Q: What does r2SCAN+rVV10 give for the (101) face of Mo₂MgS₇ [P4̄2₁m, no. 113] (remark: perhaps lowered by a distortion)?
A: The surface energy σ is 0.20 J/m².

Task: estimate the DFT (r2SCAN) result for Si: silicon with 1 F and 2 Si added, structure bf5453.
Answer: ΔE vs. initial structure -0.08 eV

Q: What does our DFT code (PBEsol) give for GaN: GaN with 1 In, 2 N and 1 Si added, and 2 Ga removed, in charge state +1, structure 060c6f?
A: The ΔE vs. initial structure is -0.22 eV.

Q: What does r2SCAN+rVV10 give for BeTlAsS₃ [Cmce, no. 64]?
A: The calculated VBM–CBM gap is 1.76 eV.

Task: estimate the VASP (PBEsol with hybrid band edges) result for zinc-doped CuInSe₂ with a dopant concentration of 10^17.2 cm⁻³, grown at 600 °C with anion and copper shares of 1 and 0.8 respectively (remark: in holes, at the solubility limit).
Answer: doping limit in cm⁻³ (log10) 5.462

Task: estimate the DFT (PBEsol) result for cerium-doped {Ca₈Lu₃Y₁}[Hf₈](Al₁₂)O₄₈ garnet.
Answer: unit-cell parameter of the host 12.365 angstrom

Q: What does r2SCAN+rVV10 give for the (001) face of TiAl3-type InPd₃?
A: The surface energy σ is 1.91 J/m².

Task: estimate the r2SCAN+rVV10 result for the (201) surface of demicheleite-(Br) (BiSBr) [Pnma].
Answer: surface energy σ 0.28 J/m²

Q: What does DFT (r2SCAN) give for RhLiSe₂ [P3̄m1, no. 164]?
A: The net magnetization is 0.00 μB per atom.

Q: What does PBEsol interface line-up with HSE06 oxide band edges give for the TiN gate on 2.1-nm-thick HfO₂ and 0.5-nm-thick SiO₂ with 3 oxygen-plane and 4 contact-plane vacancies, a capping plane containing 1 Al and 2 Zr, and a second plane containing 1 C?
A: The effective WF is 4.81 eV.

Task: estimate the r2SCAN+rVV10 result for thallium magnesium chloride [Pnma, no. 62].
Answer: ΔH_f -1.85 eV atom⁻¹

Task: estimate the vdW-DF3-opt2 result for CsAs₄O₆Cl [P6/mmm, no. 191].
Answer: density ρ 4.09 g/cm^3 and energy relative to competing phases -22 meV/atom